Calculated properties

Calculations on the S-B pair (S<sub>Si</sub>–B<sub>Si</sub>) in diamond cubic Si (charge 0, spin 1/2, about C3v symmetry, nucleus: Si with 1 B at 2.02 Å and 3 Si at 2.36 to 2.38 Å, 2.02 Å from the atom with the most spin, mean of 3 alike) with HSE06 (remark: probably depends on the cell's size; the isotropic part lacks core polarization) yield a principal ²⁹Si hyperfine value (smallest in size) of 16.3 MHz, a principal ²⁹Si hyperfine value (middle in size) of 16.8 MHz and a principal ²⁹Si hyperfine value (largest in size) of 17.5 MHz.